First-principles data

With DFT (PBEsol), we obtain for Ba5Sn2Bi (space group Fmmm) a N(E) within ~0.4 eV of EF of 0.571 states/eV per atom.

With r2SCAN meta-GGA, we obtain for CaNbO3 (space group Pnma) a volume per atom of 12.2 Å^3/atom.

With r2SCAN meta-GGA, we obtain for a neutral O vacancy defect in Bi2YbO4Cl (space group P4/mmm, No. 123) (32 atoms per supercell) (remark: doubtful: the average over energy may be far from the value at the Fermi level itself, and can even change the other way) a N(E) within ~0.4 eV of EF of 0.392 states/eV per atom.

With HSE06 hybrid DFT, we obtain for a neutral Ge vacancy defect (site 1 of 3) in NiPtPd4Ge3 (space group P1, No. 1) (27 atoms per supercell) a N(E) within ~0.4 eV of EF of 0.286 states/eV per atom.

Calculations on a neutral As-on-Ga antisite defect (next to 1 As and 3 Sb) in Ga4InAs2Sb3 (space group Cm, No. 8) (supercell size: 30 atoms, reference: pure elements) with DFT (PBEsol) yield a formation enthalpy of 1.53 eV.

Calculations on BiPd2Ca2 (space group C2/c, No. 15) with MACE-MPA-0 (machine-learned potential) yield a VRH shear modulus G of 18.02 GPa, a Hill-averaged Young's modulus of 48.12 GPa, a Voigt-Reuss-Hill Poisson ratio ν_VRH of 0.335, a speed of sound (longitudinal, polycrystalline) of 3.232 km/s, a transverse elastic wave velocity in the polycrystal of 1.610 km/s and an elastic Debye temperature θD of 186.5 K.

With r2SCAN meta-GGA, we obtain for Nb4Ti (100) (space group C2/m, No. 12) (20.2 Å slab) a surface formation energy of 2.52 J/m^2.

With r2SCAN meta-GGA, we obtain for CdCa2O3 (10-10) (space group P-3m1, No. 164) (5.9 Å slab) an electron affinity χ of 2.90 eV.

With HSEsol, we obtain for Cl on the O site (5-fold site) in LiNaCO3 (space group P-62m, No. 189) (on 1 of 18 sublattice sites) a computed maximum bandgap in the neighbourhood of the Fermi energy of 3.128 eV, a computed E_gap (HOMO-LUMO) of 3.128 eV, a total magnetization of the cell of 1 Bohr magnetons and a largest atomic spin magnetic moment of 0.291 Bohr magnetons.

With HSE06 hybrid DFT, we obtain for the (11-20) surface of Sc2SeS (space group R3m) (10.9 Å film) a N(E) within ~0.2 eV of EF of 0.434 states/eV per atom.

With HSE06 hybrid DFT, we obtain for LiAuS2 (space group C2/m) a computed minimum direct band gap of 1.841 eV.

Calculations on SnBa4P (space group P4/mmm, No. 123) with DFT (PBEsol) yield a heat of formation of -0.72 eV/atom.

With optPBE-vdW, we obtain for S on the Cl site (next to 1 Cu) in CuPdCs2Cl6 (space group I4/mmm, No. 139) (on 1 of 24 sublattice sites) a N(E) within ~0.4 eV of EF of 0.367 states/eV per atom.

With DFT (PBEsol), we obtain for a neutral Fe vacancy defect in Al3FeSi2 (space group I4cm, No. 108) (24 atoms per supercell) a N(E) within ~0.4 eV of EF of 0.344 states/eV per atom.

Calculations on Al5FeMn4 (110) (space group P4/mmm, No. 123) (7.9 Å slab) with DFT (PBEsol) yield an electron work function of 4.71 eV.

With DFT (PBEsol), we obtain for Cu3TlS2 (110) (space group C2/m, No. 12) (10.9 Å slab) an electron affinity χ of 3.98 eV.